Simulation summary

Task: estimate the SCAN result for AgAuCdGeTe4 in I-4 (remark: doubtful: it includes the strain energy of another functional's geometry).
Answer: formation energy per atom -0.16 eV per atom

Q: What does PBEsol give for SrCr2C2 in I4/mmm (-0.5% (001) biaxial strain)?
A: The frequency of the lowest Γ-point optical mode (negative values denote imaginary frequencies) is 88.41 cm⁻¹.